{"formula": "Zr3Cu2", "sg": "I4/mmm", "xc": "r²SCAN", "unit-cell parameter a [Å]": 3.270, "lattice parameter c [Å]": 17.26, "density ρ [g/cm^3]": 7.210, "mean nearest-neighbour distance [Å]": 2.782}
{"formula": "Sc2SiTe", "sg": "R-3m", "xc": "r²SCAN", "unit-cell parameter a [Å]": 3.994, "lattice parameter c [Å]": 20.13, "density ρ [g/cm^3]": 4.400, "mean nearest-neighbour distance [Å]": 2.790, "avg. distance from Si to its 6 NNs [Å]": 2.724}